Hf substituting for Zr in Zr3Ti3Sn2Si (P-62m) (1 in 9) was studied in r2SCAN meta-GGA, where its energy of substitution equals 0.29 eV. Within PET-OMat-S+D3(BJ) (machine-learned potential), Sr substituting for Mg in MgAl2O4 spinel (Fd-3m) (1 in 8) is found to have an energy of substitution of 1.89 eV. Within DFT (PBEsol), S substituting for Br in Li4CuNBr2 (Immm) (1 in 10) is found to have an energy of substitution of 0.48 eV. Within HSE06 hybrid DFT, a substitutional Ni impurity at the Zn site in trirutile zinc tantalate (on 1 of 4 sublattice sites) is found to have an energy of substitution of -0.08 eV. A substitutional Ti impurity at the Zn site in chalcopyrite-type zinc tin phosphide (on 1 of 8 sublattice sites) was studied in r2SCAN meta-GGA, where its energy of substitution equals 0.26 eV. A substitutional Cr impurity at the Mn site in cubic manganese nickel sulfide MnNi3S4 (P-43m) (on 1 of 4 sublattice sites) was studied in HSE06 hybrid DFT (remark: doubtful: it includes the strain energy of another functional's geometry), where its energy of substitution equals -1.04 eV. Within r2SCAN meta-GGA, Zn substituting for Ag in Ag2CdSnS4 (Pmn21) (1 in 8) is found to have an energy of substitution of -0.28 eV. A substitutional Ir impurity at the Ru site in trigonal Ru-Ni-Cu compound RuNiCu (P3m1) (on 1 of 9 sublattice sites) was studied in DFT (PBEsol), where its energy of substitution equals -0.39 eV.